Simulation summary

Calculations on Zr2CrIn in P4/mmm with r²SCAN yield a cell volume per atom of 19.9 A^3/atom.

Calculations on BaSrCu2As2 in P-3m1, trigonal with r²SCAN yield a cell volume per atom of 23.7 A^3/atom.

Calculations on La3MgP2N6 in P-3m1, trigonal with r²SCAN yield a cell volume per atom of 14.4 A^3/atom.

With r2SCAN+rVV10, we obtain for Na3Sr2YbBiAs2 in Amm2, orthorhombic a cell volume per atom of 27.4 A^3/atom.